DFT results

Compound, Case, Functional, Remark, Result
GaN (gallium nitride), "Ca dopant on a Ga site adjacent to a N vacancy (CaGa–VN), μ_tot(q = +1) = 1 μB, μ_tot(q = 0) = 0 μB", HISS + one-dimensional multiphonon theory with HSE06 coupling, "other routes probably dominate; such values missed their lab check badly, and real capture can be far faster", σn(T = 300 K) for direct multiphonon capture of an electron at a defect of charge +1 1.5e-20 cm²
"fluorinated wurtzite ZnO(10-10), with 11.9 F per nm²", "reaction Zn(THF)* + THF(g) → Zn(THF)2* at a top Zn atom (originally bonded to 4 F and 1 O), 1.34 nm² cell", r2SCAN+rVV10, "not checked against measurements; the surface is metastable, as it has a lower form", reaction energy for uptake of the ligand -1.24 eV